Calculated properties

crystal	symmetry	system	theory	remark	result
Si	Fd-3m	ordered alloy with C on 1 of 16 Si sites, neutral Si15C cell of symmetry F-43m, in shear on (111) along [11-2], other stresses relaxed	RPBE	-	true stress in shear at 21% strain 7.03 GPa; true stress in shear at 24.5% strain 7.21 GPa; true stress in shear at 28% strain 7.26 GPa; true stress in shear at 31.5% strain 7.04 GPa
O-deficient, Ca-doped monoclinic Hf0.5Zr0.5O2 (P21/c), 6.25% of cation sites holding Ca and 3.12% of O sites empty for charge neutrality	-	in-plane cell vectors of the polar phase's (111) plane scaled by +2% biaxial strain, own orientation of lowest energy, one special quasi-random Hf15Zr15Ca2O62 cell	r2SCAN+rVV10	not checked against measurements	calculated VBM–CBM gap (counting any defect levels) 4.11 eV
substrate-free ZrO2 film 5 cation layers thick, cut parallel to the (101) plane of the tetragonal P42/nmc crystal	-	bare slab, Miller indices for a 3.6 × 3.6 × 5.2 Å cell	r2SCAN+rVV10	not checked against measurements	surface stress fxx (x along the 7.19 Å cell edge, tensile > 0) 5.31 N/m; surface stress τ transverse to the 7.19 Å unit-cell edge (τ > 0 tensile) 4.46 N/m; magnitude of the shear component of the surface stress along the 7.19 Å axis 0.35 N/m
ReO2⁻ formation by electron attachment to gas-phase ReO3 with loss of a neutral oxygen atom	-	-	PBE0-D3(BJ)//ωB97X-D3(BJ)	not checked against measurements	Eth (thermochemical, 0 K) 4.03 eV
reaction Al(C2H5)3* → Al(C2H5)2* + C2H5* on Al/Ni-terminated NiAl(110) precovered with 3.0 (Cp) per nm²	-	in-plane cell area 1.64 nm²	r2SCAN+rVV10//rev-vdW-DF2	the same calculation in rev-vdW-DF2 missed its lab check on clean surfaces' barriers	forward barrier Ea,fwd, referenced to the adsorbed reactant 1.45 eV; saddle-point energy with respect to the gaseous reactant 0.39 eV
unpassivated Pt(111) surface	-	reaction Hf(NMe2)4 → Hf(NMe2)3* + NMe2* (dissociative adsorption), A = 1.07 nm² per surface cell	rev-vdW-DF2//r2SCAN+rVV10	not checked against measurements; its electronic state is in doubt	binding energy before reaction (negative if bound) -3.49 eV; product energy referenced to the separated reactants -2.62 eV; best-site reaction energy, separated reactants to product (best of the sites found) -3.07 eV
rutile cell of 8 TiO2 formula units in which zirconium replaces 1 of the titanium atoms	-	(110) thin film, +2% in-plane biaxial strain, Cm symmetry	DFT-PBEsol	not checked against measurements; for one orientation of the dopants	calculated VBM–CBM gap 2.09 eV
Mo(NH2)F6* decomposition to Mo(NH)F6* + H* over Mo/N-terminated β-Mo2N(001)	-	-	harmonic transition-state theory on rev-vdW-DF2	this method missed its lab check on barriers	log10 of the forward rate constant in s⁻¹ at 200 °C 1.9; log10 of the forward rate constant in s⁻¹ at 300 °C 3.9; log10 of the forward rate constant in s⁻¹ at 400 °C 5.3; log10(k_rev/s⁻¹) at 300 °C, per site at unit coverages 4.7
SiMe3(NHSiMe3) adsorbed on AlN(0001), with NH2 on three in four of the top Al atoms and NH3 on the rest	-	coverage 1.00 per nm², intact	r2SCAN+rVV10	not checked against measurements; the slab has an unscreened polarization field	Ead (negative values indicate attraction to the surface) -0.60 eV
the reaction MoO(Cp)* → Mo(Cp)* + O* on Mo(111)	-	-	harmonic transition-state theory on r2SCAN+rVV10//rev-vdW-DF2	the same calculation in rev-vdW-DF2 missed its lab check on barriers	log10 of the forward rate constant in s⁻¹ at 200 °C 5.3; log10 of the forward rate constant in s⁻¹ at 300 °C 6.7; log10 of the forward rate constant in s⁻¹ at 400 °C 7.8; log10(k_rev/s⁻¹) at 300 °C, per site at unit coverages 4.0
clean m-HfO2(001)	-	surface O atom (bonded to H and 2 Hf; donating an H bond to F; 0.1 Å above the adsorbate-free surface's top heavy atom) beside reacted HF (split into F (on Hf) and H (on O)), surface coverage 0.95 nm⁻²	r2SCAN ΔSCF on r2SCAN+rVV10 geometries	its lab check passed, but had no case like this; the surface is metastable, as it has a lower form; other products may be lower	binding energy Eb of the oxygen 1s level with respect to the vacuum level of the surface without adsorbates (calibrated to one measured line) 537.51 eV; O 1s BE shift from the substrate signal 1.46 eV; initial-state O 1s chemical shift referenced to the substrate signal 0.38 eV; final-state (screening) contribution to the O 1s binding energy shift from the substrate line 1.08 eV
In2Se3 monolayer (α-In2Se3 type)	-	+1% equibiaxial strain, uniform 180° polarization switching, no cell relaxation	DFT-PBEsol	not checked against measurements	switching barrier 50.74 meV per 5-atom cell